PET-OMat-S (machine-learned potential) run on CdZnTe2 (R3m), at 1 GPa (remark: without LO-TO splitting) finished: highest Γ-point phonon frequency = 171 cm-1